DFT results

Formula; Space group; System; Method; Work function φ [eV]
MoNi2Si3; R3m; (11-20) surface, 7.5 Å film; HSE; 4.7